Simulation summary

Q: What does r2SCAN meta-GGA give for orthorhombic Zr2Ni2In [Cmmm]?
A: The mean interband ε2 from 800 to 2500 nm is 32.